Calculated properties

We ran DFT (PBEsol) on rhombohedral RbSbTe₂ (R3̄m, #166) (remark: doubtful) and found that its hole effective mass m_h* harmonically averaged over directions is 0.849 mₑ. When Ca3NF3 (Pm-3m) is calculated with TASK, the hole effective mass m_h* harmonically averaged over directions is 0.749 mₑ. When rhombohedral Mg₂HgBeSe₄ (R3m, #160) is calculated with r2SCAN meta-GGA, the hole effective mass m_h* harmonically averaged over directions is 0.377 mₑ. We ran r2SCAN+D4 on orthorhombic Al₂BaSe₄ (Ama2, #40) and found that its hole effective mass m_h* harmonically averaged over directions is 0.639 mₑ. When Cs2NaInBr4 (P2/m) is calculated with rev-vdW-DF2, the hole effective mass m_h* harmonically averaged over directions is 1.116 mₑ. We ran WC on CaAl2Te4 (P4/nbm) and found that its hole effective mass m_h* harmonically averaged over directions is 0.451 mₑ. When tetragonal AgRb₄CsO₂Te (P4/mmm, #123) is calculated with GAM (remark: doubtful), the hole effective mass m_h* harmonically averaged over directions is 2.200 mₑ. When monoclinic Al₄SeS₅ (Cm, #8) is calculated with r2SCAN+D4 (remark: doubtful), the hole effective mass m_h* harmonically averaged over directions is 0.570 mₑ. When ZnSc2SeS3 (Cm) is calculated with DFT-LDA, the hole effective mass m_h* harmonically averaged over directions is 1.529 mₑ. When monoclinic Mn₃MgSeTe₃ (C2, #5) is calculated with r2SCAN meta-GGA, the hole effective mass m_h* harmonically averaged over directions is 0.983 mₑ, the Voigt–Reuss–Hill shear modulus is 13.62 GPa, the Hill-averaged Young's modulus is 36.84 GPa, the maximum zone-centre phonon frequency ω_max of the modelled cell is 273.1 cm^-1, the largest single-site spin moment (m_max) is 4.476 μB and the Voigt-Reuss-Hill Poisson ratio ν_VRH is 0.352. We ran HSE06 hybrid DFT on tetragonal BaLiOH (P4/nmm, #129) (remark: doubtful) and found that its hole effective mass m_h* harmonically averaged over directions is 0.828 mₑ. When tetragonal BiLiF₄ (I4₁/amd, #141) is calculated with r2SCAN meta-GGA, the hole effective mass m_h* harmonically averaged over directions is 3.248 mₑ. When tetragonal AlAgGeO₄ (I4̄, #82) is calculated with mTASK (remark: doubtful), the hole effective mass m_h* harmonically averaged over directions is 4.133 mₑ. We ran vdW-DF2 on AsGaO2S (P4mm) and found that its hole effective mass m_h* harmonically averaged over directions is 0.648 mₑ. When rhombohedral Tl₂PbSe₂O₈ (R3̄m, #166) is calculated with r2SCAN meta-GGA, the hole effective mass m_h* harmonically averaged over directions is 2.481 mₑ. When orthorhombic CdSrBa₂S₄ (Cmmm, #65) is calculated with r2SCAN meta-GGA, the hole effective mass m_h* harmonically averaged over directions is 0.607 mₑ. We ran DFT (PBEsol) on trigonal SnHf₂Pb₃O₉ (P3m1, #156) and found that its hole effective mass m_h* harmonically averaged over directions is 0.926 mₑ, its Voigt–Reuss–Hill shear modulus is 61.86 GPa, its Hill-averaged Young's modulus is 161.6 GPa, its elastic tensor component C11 is 250.6 GPa and its elastic tensor component C12 is 102.5 GPa. When tetragonal CaNaRbH₄ (I4mm, #107) is calculated with DFT (PBEsol), the hole effective mass m_h* harmonically averaged over directions is 1.829 mₑ. When K4Na2PAs (P-6m2) is calculated with r2SCAN meta-GGA, the hole effective mass m_h* harmonically averaged over directions is 0.901 mₑ. When trigonal HgPbMg₂Te₄ (P3m1, #156) is calculated with r2SCAN+rVV10 (remark: doubtful), the hole effective mass m_h* harmonically averaged over directions is 0.796 mₑ. When CaGeAs2 (I-42d) is calculated with OFR2, the hole effective mass m_h* harmonically averaged over directions is 0.252 mₑ. We ran DFT (PBEsol) on MgAl2GeN4 (I-4) (remark: doubtful) and found that its hole effective mass m_h* harmonically averaged over directions is 1.547 mₑ. When trigonal PbRaSeO₆ (P312, #149) is calculated with mTASK (remark: doubtful), the hole effective mass m_h* harmonically averaged over directions is 4.370 mₑ. When tetragonal AgK₂RbO₂ (I4/mmm, #139) is calculated with r2SCAN meta-GGA, the hole effective mass m_h* harmonically averaged over directions is 2.333 mₑ.